Simulation summary

beta-silicon nitride, P substituting for Si adjacent to a N vacancy (P_Si–V_N), ground-state configuration in each charge state
functional: DFT-r2SCAN
remark: not checked against measurements
trace of the relaxation volume tensor for q = +2, EF at the VBM: -1.7 Å3
trace of the relaxation volume tensor for q = +2, EF at the CBM: 2.9 Å3
dΔE_f/dε for (001) in-plane biaxial strain (positive in tension), q = +2, εF = 0 at the VBM: -80 meV/%
dE_f/dε for uniaxial stress ∥ [100] (ε > 0 in tension, q = +2, EF = E_VBM, min. over orientations): -89 meV/%
max. dE_f/dε over orientations (uniaxial stress ∥ [100], tensile ε > 0, q = +2, EF = E_VBM): 72 meV/%

gas-phase proton-transfer reaction Ir(CH2CHCH2)(CO)3 + CH3OH → Ir(CH3O)(CO)3 + CH3CHCH2
functional: r²SCAN-D4//ωB97X-D3(BJ)
remark: the same calculation in ωB97M-V missed its lab check on transition metals' reaction enthalpies
enthalpy of reaction at 298 K: 27.8 kJ mol⁻¹

gas-phase addition pathway from OsO4 + CH4 to OsO2(CH3O)(OH)
functional: ωB97X-D3(BJ)
q_Hirshfeld(Os) in the first reactant: 0.97 e
reacting H-C bond distance in reactant 2: 1.10 angstrom
Mayer's bond order for the reacting hydrogen-carbon bond in the second-listed reactant: 1.00

an extra Ru atom in hydrogenated amorphous silicon nitride (SiN:H) with 20% H, charge 0, mean over cells' lowest sites
functional: DFT-r2SCAN
remark: not checked against measurements; the glass is a bond-switching model; the glass settled further in some cells
solution energy referenced to bulk Ru: 2.01 eV
E_sol (ref. free Ru atom): -4.26 eV